crystal  case  theory  remark  surface work function in the presence of the adsorbate [eV]
bare Cu(111)  adsorbed product of the step AlCl3 → AlCl2* + Cl*, coverage 1.14 per nm²  r²SCAN on r²SCAN+rVV10 geometries  the product may have lower forms  5.45